Computed values

- rhombohedral Ga6NP4As (R3, #146): MACE-MPA-0+D3(BJ) (machine-learned potential) volume per atom 19 A^3/atom
- Ni3Sn (I4/mmm): DFT (LDA) DOS within ~0.2 eV of E_F 0.632 states/eV per atom, average electron speed at the Fermi level 4.050 10⁵ m/s
- orthorhombic silicon carbide (Pnnm, #58), P = 6 GPa: DFT-r2SCAN a 5.045 angstrom, unit cell dimension b 5.503 angstrom, unit cell dimension c 3.043 angstrom, theoretical density 3.152 g/cm^3, average nearest-neighbor distance ⟨d_NN⟩ 1.739 angstrom, minimum first-shell distance around C 1.597 angstrom [experiment: SiC (phase not stated) at ambient pressure: density 3.2 g/cm³ (fiber)]
- orthorhombic Pt3Ag (Pmmm, #47): DFT-HSE06 DOS within ~0.2 eV of E_F 0.828 states/eV per atom, average electron speed at the Fermi level 4.382 10⁵ m/s
- monoclinic Fe2PbI6 (C2/m, #12), fixed PbMn2I6 cell: DFT-HSE06 net magnetic moment μ 0.9 μB/atom
- Rb3Ag2I5 (Immm): DFT (LDA) calculated VBM–CBM gap 1.8 eV
- hexagonal barium nickelate (P6_3mc, #186): PBEsol+U calculated VBM–CBM gap 1.5 eV
- C15 Co2Ti, biaxial ε_∥ = +2%, (110) plane: PET-MAD-S 1.6 (machine-learned potential) (remark: without LO-TO splitting) highest Γ-point phonon frequency 382 cm-1
- rhombohedral Sb4SeTe5 (R-3m, #166): vdW-DF3-opt1 volume per atom 31 A^3/atom
- tetragonal RuMoBaAs2 (I-4m2, #119): DFT-PBEsol single-crystal elastic constant C33 93.34 GPa, single-crystal elastic constant C44 32.65 GPa, free-carrier plasma energy averaged over all directions 2.921 eV, ω_p (basal plane) 3.456 eV, intraband plasma energy for polarisation parallel to the c axis 1.305 eV, orientation-averaged ρλ product 16.39 10⁻¹⁶ Ω m²
- Sc2CuRh3Si4 (C222): LAK (remark: doubtful: it includes the strain energy of another functional's geometry) E_form -0.8 eV per atom
- hexagonal SnSTe (P-6m2, #187), fixed TiSTe cell: r²SCAN+rVV10 lowest Γ-point phonon frequency excluding acoustic modes (imaginary reported as negative) 30.39 cm-1